An O atom (neighbours Ga at 1.84 Å (which has 4 O), Zn at 1.98 Å (4 O), In at 2.11 Å (5 O); 3.14 Å from the defect) at an O vacancy (charge +2; the missing O was bonded to 2 In and 1 Ga; nearest metals In at 2.2 Å, Ga at 2.3 Å, Zn at 2.8 Å and In at 3.3 Å) in a-InGaZnO4 (low density, 4.75 g/cc) was studied in r²SCAN (remark: such values missed their lab check; a learned potential made the glass; includes a lasting rearrangement of the glass), where its C_Q(¹⁷O) equals 4.63 MHz and its quadrupolar asymmetry equals 0.07.